CoCr2Se4 (space group Fd-3m, cubic)
functional: DFT (r2SCAN)
occupation n_3d per Co atom: 7.4
centroid of the occupied Co 3d PDOS (E_VBM = 0): -2.90 eV
occupation n_3d per Cr atom: 4.7
centroid of the occupied Cr 3d PDOS (E_VBM = 0): -2.40 eV
occupation n_4p per Se atom: 4.7
centroid of the occupied Se 4p PDOS (E_VBM = 0): -3.24 eV

BiSF (space group P6_3mc, hexagonal)
functional: DFT (r2SCAN)
occupation n_6s per Bi atom: 1.9
centroid of the occupied Bi 6s PDOS (E_VBM = 0): -9.59 eV
occupation n_6p per Bi atom: 1.5
centroid of the occupied Bi 6p PDOS (E_VBM = 0): -3.54 eV
occupation n_3p per S atom: 4.6
centroid of the occupied S 3p PDOS (E_VBM = 0): -2.01 eV

Ti5AgSb3 (space group P6_3/mcm, hexagonal)
functional: DFT (r2SCAN)
occupation n_5p per Sb atom: 3.8
centre of gravity of the occupied Sb 5p states with respect to the Fermi energy: -3.95 eV

BaAg2PbF8 (space group I-4, tetragonal)
functional: DFT (r2SCAN)
occupation n_4d per Ag atom: 9.9
centroid of the occupied Ag 4d PDOS (E_VBM = 0): -0.86 eV
occupation n_5p per Ba atom: 5.9
centroid of the occupied Ba 5p PDOS (E_VBM = 0): -10.45 eV
occupation n_6s per Pb atom: 0.9
centroid of the occupied Pb 6s PDOS (E_VBM = 0): -8.13 eV

Ti5VNi4 (space group Pmma, orthorhombic)
functional: DFT (r2SCAN)
occupation n_3d per Ti atom: 3.0
centre of gravity of the occupied Ti 3d states with respect to the Fermi energy: -1.97 eV
occupation n_3d per V atom: 3.9
centre of gravity of the occupied V 3d states with respect to the Fermi energy: -1.60 eV
occupation n_3d per Ni atom: 8.8
centre of gravity of the occupied Ni 3d states with respect to the Fermi energy: -2.49 eV

Cs2YbCl4 (space group I4/mmm, tetragonal)
functional: r²SCAN+rVV10
occupation n_3p per Cl atom: 5.6
centroid of the occupied Cl 3p PDOS (E_VBM = 0): -5.83 eV

Ca2PdPt3 (space group R-3m, rhombohedral)
functional: DFT (r2SCAN)
occupation n_4d per Pd atom: 9.4
centre of gravity of the occupied Pd 4d states with respect to the Fermi energy: -3.14 eV
occupation n_5d per Pt atom: 9.2
centre of gravity of the occupied Pt 5d states with respect to the Fermi energy: -3.32 eV

BaCu2(TeO3)2Cl2 (space group P2_1, monoclinic)
functional: r²SCAN+U
occupation n_5p per Te atom: 1.9
centroid of the occupied Te 5p PDOS (E_VBM = 0): -4.09 eV
occupation n_3p per Cl atom: 5.7
centroid of the occupied Cl 3p PDOS (E_VBM = 0): -1.54 eV
occupation n_2p per O atom: 5.1
centroid of the occupied O 2p PDOS (E_VBM = 0): -2.72 eV

C2H6Ag2N12 (space group C2/c, monoclinic)
functional: r²SCAN+rVV10
occupation n_1s per H atom: 0.5
centroid of the occupied H 1s PDOS (E_VBM = 0): -7.50 eV

V3Cr3B4 (space group Amm2, orthorhombic)
functional: DFT (r2SCAN)
occupation n_3d per V atom: 3.9
centre of gravity of the occupied V 3d states with respect to the Fermi energy: -2.58 eV
occupation n_3d per Cr atom: 5.2
centre of gravity of the occupied Cr 3d states with respect to the Fermi energy: -2.81 eV
occupation n_2p per B atom: 2.6
centre of gravity of the occupied B 2p states with respect to the Fermi energy: -4.50 eV

ZrTaSb (space group I4/mmm, tetragonal)
functional: DFT (r2SCAN)
occupation n_4d per Zr atom: 3.3
centre of gravity of the occupied Zr 4d states with respect to the Fermi energy: -2.30 eV
occupation n_5d per Ta atom: 4.1
centre of gravity of the occupied Ta 5d states with respect to the Fermi energy: -2.29 eV
occupation n_5s per Sb atom: 1.4
centre of gravity of the occupied Sb 5s states with respect to the Fermi energy: -10.82 eV

YFe7Co5 (space group Imm2, orthorhombic)
functional: DFT (r2SCAN)
occupation n_4d per Y atom: 2.4
centre of gravity of the occupied Y 4d states with respect to the Fermi energy: -2.66 eV
occupation n_3d per Fe atom: 6.7
centre of gravity of the occupied Fe 3d states with respect to the Fermi energy: -2.86 eV
occupation n_3d per Co atom: 7.8
centre of gravity of the occupied Co 3d states with respect to the Fermi energy: -2.88 eV